When the point defect Sr_Ag in L12 Pt3Ag [Pm-3m] (1 of 8 replaced) is calculated with GGA-PBEsol, the substitution energy E_sub is -0.60 eV.
When a (010) slab of Bi3AsS3 [P21/m] (thickness t = 10.3 Å) is calculated with GGA-PBEsol, the conduction band minimum below the vacuum level is 4.57 eV.
When the neutral point defect Se_i in Ba3MgY3Se8 [R-3m] (30-site supercell) is calculated with GGA-PBEsol, the density of states N(E) averaged over approximately E_F ± 0.4 eV is 0.227 states/eV per atom.
We ran r²SCAN on a (010) slab of ScZr4In [Cmmm] (thickness t = 14.1 Å) and found that its theoretical E_gap is 0.00 eV.